Computed values

Task: estimate the r2SCAN meta-GGA result for L12 FePd3 (space group Pm-3m) (+1.5% biaxial strain in the (110) plane) (remark: without LO-TO splitting).
Answer: highest Γ-point phonon frequency 222 cm-1

Task: estimate the DFT-LDA result for InAg<sub>4</sub>La (space group No. 216) (remark: doubtful: the gap is so narrow that the bands may be crossed or inverted).
Answer: theoretical band gap 0.1 eV